gaseous Si(GeH3)(NMe2)3, name: tris(dimethylamino)(germyl)silane
functional: ωB97X-D3(BJ)
Si–Ge distance: 2.376 angstrom
r(Si-N) (center to ligand): 1.718 angstrom
Ge-Si-N bond angle: 108 degrees
nitrogen–silicon–nitrogen angle: 111 degrees

first transition state (TS1) for HF$_2$⁻ attack on Si(OH)$_3$-Ge(SiH$_3$)$_3$ (a cluster representing SiGe) leading to Si–Ge bond rupture in water, 3 further explicit waters, etchant at 1 mol/L, associative path; at this point: Si-F forms and H transfer
functional: B3LYP-D4/C-PCM
silicon–germanium separation along the bond to the leaving group: 2.384 angstrom
unsigned wavenumber of the imaginary mode: 165 cm^-1
forming Si–F bond distance: 2.216 angstrom
angle of the bond being formed to the leaving-group bond: 80 degrees

IM2 (aqueous Si–Ge cleavage by OH⁻, Si(GeH$_3$)(OH)$_2$-GeH$_3$ cluster model of SiGe), 6 further explicit waters, etchant at 1 mol/L, associative path; at this point: with the bond broken and a new group on the center
functional: B3LYP-D4/C-PCM
silicon–germanium separation along the bond to the leaving group: 4.254 angstrom

the first transition state in the aqueous oxidation of the Si-Ge bond of SiF3-Ge(SiH3)3 (a cluster model of SiGe) by peracetic acid, 3 further explicit waters, etchant at 1 mol/L, multistep oxidation; at this point: Si-O forms and H transfer
functional: B3LYP-D4/C-PCM
silicon–germanium separation along the bond to the leaving group: 2.378 angstrom
unsigned wavenumber of the imaginary mode: 379 cm^-1
forming Si–O bond distance: 2.114 angstrom
angle of the bond being formed to the leaving-group bond: 89 degrees

transition state in the aqueous oxidation of the Si-Ge bond of SiH3-GeH3 (a cluster model of SiGe) by peracetic acid with HF, 3 further explicit waters, etchant at 1 mol/L, its parts already together, one-step oxidation; at this point: Si-O forms, Ge-O forms, Si-Ge breaks, O-O breaks and 2 H transfers
functional: B3LYP-D4/C-PCM
silicon–germanium separation along the bond to the leaving group: 2.491 angstrom
unsigned wavenumber of the imaginary mode: 548 cm^-1
forming Si–O bond distance: 1.859 angstrom
angle of the bond being formed to the leaving-group bond: 75 degrees

the transition state in the aqueous oxidation of the Si-Ge bond of Si(GeH3)3-GeH3 (a cluster model of SiGe) by H2O2 with HF, 3 further explicit waters, etchant at 1 mol/L, its parts already together, one-step oxidation; at this point: Si-O forms, Ge-O forms, Si-Ge breaks, O-O breaks and 4 H transfers
functional: B3LYP-D4/C-PCM
silicon–germanium separation along the bond to the leaving group: 2.496 angstrom
unsigned wavenumber of the imaginary mode: 538 cm^-1
forming Si–O bond distance: 1.838 angstrom
angle of the bond being formed to the leaving-group bond: 73 degrees

reaction intermediate for oxidation of the Si-Ge bond in Si(GeH$_3$)(OH)$_2$-GeH$_3$ (SiGe cluster) by aqueous H$_2$SO$_5$, 3 further explicit waters, etchant at 1 mol/L, its parts already together, multistep oxidation; at this point: adduct
functional: B3LYP-D4/C-PCM
silicon–germanium separation along the bond to the leaving group: 2.398 angstrom

first transition state along the H$_3$PO$_4$-mediated Si–Ge hydrolysis pathway of an aqueous SiH(GeH$_3$)$_2$-GeH$_3$ cluster representing SiGe, 3 further explicit waters, etchant at 1 mol/L, direct path with no adduct; at this point: Si-O forms, Si-Ge breaks and 2 H transfers
functional: B3LYP-D4/C-PCM
silicon–germanium separation along the bond to the leaving group: 3.210 angstrom
unsigned wavenumber of the imaginary mode: 68 cm^-1
forming Si–O bond distance: 1.744 angstrom
angle of the bond being formed to the leaving-group bond: 175 degrees